r2SCAN run on Nb₆Cu₇ (101̄1) (R3̄m), 4.2 Å thin film finished: work function Φ = 4.09 eV